Calculated properties

1. BiSbTe$_{3}$ [No. 166], P atom occupying a Te lattice site (next to 3 Sb), 16.7% P substitution: PBE+D3(BJ) computed energy of the lowest unoccupied state relative to the highest occupied state 0.000 eV
2. BiTeI [No. 156], two-dimensional structure, 2-layer slab: LDA (VWN) computed band gap 1.14 eV; vs experiment: bulk BiTeI (P3m1): optical gap = 0.46 eV (light polarised E parallel to c, possibly direct transition)